1. methylated amorphous SiO2 (a model of SiOCH), with 2.8 Si-CH3 and 1.4 OH per nm², reaction O-H* + Ru(C6H6)(chd) → O-Ru(C6H6)(chd·H)* (Ru(C6H6)(chd) = (benzene)(1,3-cyclohexadiene)ruthenium), 1.45 nm² cell: rev-vdW-DF2//r2SCAN+rVV10 (remark: not checked against measurements; one patch of a glass that a learned potential made; the slab may have a lower form) reaction energy (from the separated reactants to the adsorbed products) -0.59 eV
2. 3C-carborundum, interstitial Cl, net charge +1 e: DFT-PBEsol (remark: from a small supercell, whose images affect the defect strongly) distance from Cl to C (the nearest C) 1.67 Å, stretching force constant between Cl and C (the nearest C) 23.5 eV/Å², distance from Cl to Si (the nearest Si) 1.95 Å, stretching force constant between Cl and Si (the nearest Si) 23.0 eV/Å², distance from Cl to C (the 2nd nearest C) 2.21 Å, stretching force constant between Cl and C (the 2nd nearest C) 6.7 eV/Å²
3. AlH2(EtCp) adsorbed on Al/Ni-terminated NiAl(110): detailed balance with unit sticking on rev-vdW-DF2 (remark: this method missed its lab check on binding energies; some starts fell apart, so it may be short-lived) log10 of the desorption rate constant in s⁻¹ (200 °C) -6.0, log10 of the desorption rate constant in s⁻¹ (300 °C) -1.9, log10 of the desorption rate constant in s⁻¹ (400 °C) 0.9
4. decomposition of surface-bound CH3CH(CH3)CH2C(CH3)CH3 to surface-bound CH3CH(CH3)CHC(CH3)CH3 and hydrogen adatom on Ru(0001): harmonic transition-state theory on r2SCAN+rVV10//rev-vdW-DF2 (remark: the same calculation in rev-vdW-DF2 missed its lab check on barriers) log10 of the forward rate constant in s⁻¹ (200 °C) 10.7, log10 of the forward rate constant in s⁻¹ (300 °C) 11.1, log10 of the forward rate constant in s⁻¹ (400 °C) 11.4, log10 of the backward rate constant in s⁻¹ (300 °C, per site at unit coverages) 4.8
5. amorphous HfO2 surface at a coverage of 6.7 OH per nm², surface O atom (bonded to H and 3 Hf; 3.2 Å below the adsorbate-free surface's top heavy atom) beside reacted HI (split into I (on Hf) and H (on O)), at a coverage of 0.84/nm²: r2SCAN ΔSCF on r2SCAN+rVV10 geometries (remark: its lab check passed, but had no case like this; one small patch, and a learned potential made the glass; other products may be lower) core-level O 1s binding energy (from the vacuum level of the adsorbate-free surface, calibrated to one measured line) 536.69 eV, core-level O 1s binding-energy shift (relative to the substrate's own line) 2.34 eV, initial-state part of the O 1s shift (relative to the substrate's own line) 1.43 eV, final-state (screening) part of the O 1s shift (relative to the substrate's own line) 0.91 eV
6. clean Ir-terminated IrSi(101) surface (MnP-type structure), (Si) subsurface layer 0.21 Å below the top layer as cut, p(1×1) cell: LAK + Boltzmann transport (remark: the same calculation in r2SCAN missed its lab check on pure metals) diffuseness 1 - p of electron scattering (share of drift momentum lost, 0 if specular) 0.598, added resistivity times thickness per surface of a thick film (averaged over current directions) 20.70 μΩ cm nm, added resistivity times thickness per surface of a thick film (current along [010]) 0.65 μΩ cm nm, added resistivity times thickness per surface of a thick film (current along [10-1]) 40.81 μΩ cm nm, diffuseness 1 - p of electron scattering (share of drift momentum lost, 0 if specular) (before relaxation) 0.613, added resistivity times thickness per surface of a thick film (if it were fully diffuse) 34.61 μΩ cm nm
7. an O vacancy near the interface of SiO2 on 4H-SiC(11-20), 2.0 Å into the amorphous SiO2 from interface 1, at a site bonded to 2 Si: HISS (remark: one site in one model; a metastable level in HSE06; the defect moves or rebonds away from this site; a nearby site is lower; a lower state of another sort isn't counted; the carrier is trapped on other atoms nearby; not converged with the cell's size; the same calculation in HSE06 missed its lab check) transition level above valence band of 4H-SiC (-1/-2) 2.33 eV
8. H-terminated Si(110), reaction SiHCl3(g) + H* → SiHCl2* + HCl(g) (exchange with a surface group; the two bonds swap partners) at a surface Si atom, 1.25 nm² supercell: transition-state theory on r2SCAN+rVV10 (remark: not checked against measurements) log10 of the rate of crossing the barrier in s⁻¹ (from the gas at 1 Torr, per free site, 400 °C) -14.8, log10 of the rate of crossing the barrier in s⁻¹ (from the gas at 1 Torr, per free site, 600 °C) -10.9, log10 of the rate of crossing the barrier in s⁻¹ (from the gas at 1 Torr, per free site, 800 °C) -8.4, log10 of the rate of crossing the barrier in s⁻¹ (from the gas at 1 Torr, per free site, 1000 °C) -6.6, log10 of the rate constant of crossing the barrier in s⁻¹ (from the adsorbed state, 400 °C) -5.5, log10 of the rate constant of crossing the barrier in s⁻¹ (from the adsorbed state, 600 °C) -1.3
9. gallium(III) nitride, H atom occupying a N lattice site: hybrid DFT (HSE06) highest stable charge 2 e, lowest stable charge 0.00 e
10. amorphous indium gallium zinc oxide with an atomic ratio of In:Ga:Zn = 1:1:4, O atom (bonded to 1 Ga and 2 Zn; to 1 Ga and 3 Zn without the defect; 2.69 Å from the defect) at an O vacancy holding one H (charge +1; as H on metal; the missing O was bonded to 1 In, 1 Ga and 2 Zn; nearest metals Ga at 1.9 Å, Zn at 2.0 Å, In at 2.5 Å, Zn at 2.6 Å and Zn at 3.3 Å): LAK on r2SCAN geometries (remark: such values missed their lab check; a learned potential made the glass; the sign means little, as η is near 1) quadrupole coupling C_Q of ¹⁷O -1.80 MHz
11. CCHCHCHCC* → CCHCHCHC* + C* on Rh(111): harmonic transition-state theory on RPBE//rev-vdW-DF2 log10 of the forward rate constant in s⁻¹ (200 °C) 3.0, log10 of the forward rate constant in s⁻¹ (300 °C) 4.7, log10 of the forward rate constant in s⁻¹ (400 °C) 6.0, log10 of the backward rate constant in s⁻¹ (300 °C, per site at unit coverages) 4.0
12. MoO2Cl2⁺ → Cl⁺ + MoO2Cl in the gas phase: ωB97M-V//ωB97X-D3(BJ) (remark: not checked against measurements) dissociation energy at 0 K 5.42 eV
13. the reaction CHCHCHC* → CCHCHC* + H* on Mo(110): harmonic transition-state theory on RPBE//rev-vdW-DF2 log10 of the forward rate constant in s⁻¹ (200 °C) 7.4, log10 of the forward rate constant in s⁻¹ (300 °C) 8.4, log10 of the forward rate constant in s⁻¹ (400 °C) 9.2, log10 of the backward rate constant in s⁻¹ (300 °C, per site at unit coverages) 4.8
14. homogeneous gas reaction MoOCl3 + H2O → Mo(OH)2Cl3 (addition route): PBE0-D3(BJ)//ωB97X-D3(BJ) (remark: not checked against measurements) reaction enthalpy at 298 K -1.4 kJ/mol
15. amorphous InGaZnO4 of low density (5.24 g/cm³), In atom (bonded to 4 O; to 5 O without the defect; 3.88 Å from the defect) at an O vacancy (charge +2; the missing O was bonded to 1 In and 2 Ga; nearest metals Ga at 1.9 Å, Ga at 2.0 Å, In at 2.6 Å, In at 3.0 Å and Zn at 3.5 Å): HSE06 on r2SCAN geometries (remark: such values missed their lab check, which had only other elements; a learned potential made the glass) quadrupole coupling C_Q of ¹¹⁵In -402 MHz
16. amorphous In-Ga-Zn oxide (In:Ga:Zn = 1:2:1), O atom (bonded to 1 In, 2 Ga and 1 Zn; 3.22 Å from the defect) at an O vacancy (charge +2; the missing O was bonded to 1 Ga and 3 Zn; nearest metals Zn at 2.2 Å, Zn at 2.4 Å, Ga at 2.7 Å, Zn at 2.9 Å and In at 3.5 Å): LAK on r2SCAN geometries (remark: such values missed their lab check; a learned potential made the glass) quadrupole coupling C_Q of ¹⁷O 1.50 MHz
17. cubic zinc(II) sulfide, interstitial H, lowest-energy structure taken separately for each charge: DFT (r2SCAN) (remark: not checked against measurements) transition level above valence band (+1/-1) 1.70 eV, pressure coefficient of the transition level's height above the valence band (+1/-1) -32 meV/GPa, pressure coefficient of the transition level's depth below the conduction band (+1/-1) 91 meV/GPa
18. cubic diamond (carbon), Ag on a lattice site: DD-RSH-CAM distance from the Ag atom to its nearest neighbour, C (charge -1) 1.88 Å, displacement of the Ag atom from the lattice site (charge -1) 0.08 Å, distance from the Ag atom to its nearest neighbour, C (charge -2) 1.89 Å, displacement of the Ag atom from the lattice site (charge -2) 0.05 Å
19. vacancy-compensated La-doped Pca2₁ Hf0.5Zr0.5O2, La on 12.5% of cation sites and vacancies on 3.12% of O sites, (001) film, +2% biaxial strain, one Hf14Zr14La4O62 SQS: r2SCAN+rVV10 (remark: the polar phase is strongly distorted) mean Bader charge of La 2.16 e, mean Bader charge of Hf 2.73 e, mean Bader charge of Zr 2.67 e, mean Bader charge of O -1.36 e
20. layer of NH2 adsorbed on the nickel/silicon-terminated (010) face of NiSi (indexed with b < a < c), supercell area of 1.16 nm²: rev-vdW-DF2 (remark: not checked against measurements; at best metastable in rev-vdW-DF2; lies above a mixture of thinner and denser layers in rev-vdW-DF2) mean formation energy per adsorbate (8.7 per nm², against NH3(g) and H2(g)) -0.61 eV
21. Nb(CH3)3Cl* → Nb(CH3)2Cl* + CH3* on Si-terminated NbSi2(10-12): rev-vdW-DF2 (remark: this method puts whole depositions too far uphill; the surface itself rearranges) reaction energy (each species adsorbed separately) -1.30 eV
22. sp²-bonded amorphous BN, reaction B-N + HF → B-F + H-N of one molecule with one B-N bond, scission of a representative 1.44 Å bond, with 3 N around the attacked boron and 3 B around the leaving nitrogen, whose other bonds lie 104° and 120° from it: PBE0-D3(BJ) on r2SCAN+rVV10 geometries (remark: the same calculation in r2SCAN+rVV10 missed its lab check on reaction energies; the glass is a bond-switching model; the molecule falls apart with no barrier) reaction energy (from the free gas and the empty glass, negative if favourable) -0.73 eV
23. lone iridium adatom at an A step on Ir(111) whose edge has nickel in every second site: transition-state theory on RPBE with PBEsol's prefactor (remark: the same calculation in r2SCAN+rVV10 missed its lab check on barriers; the adatom is metastable, as it's lower once it enters or rearranges the surface; the added element's arrangement is assumed) rate per path of descending the step by a hop (25 °C) 0.18 s⁻¹, rate per path of descending the step by a hop (100 °C) 72 s⁻¹, rate per path of descending the step by a hop (250 °C) 68000 s⁻¹, rate per path of descending the step by a hop (400 °C) 3e+06 s⁻¹
24. interstitial N in a stack of orthorhombic Hf0.5Zr0.5O2 between TiN(111) electrodes with 5.6 more O per nm², separation of 1.4 Å from the electrode's top atomic plane facing interface 2, areal concentration 6.3×10¹³ cm⁻²: DFT-PBEsol (remark: one site in one model; the defect moves or rebonds away from this site) number of Bader electrons that the electrode gains from the defect -0.88, Bader charge of the N atom -1.64 e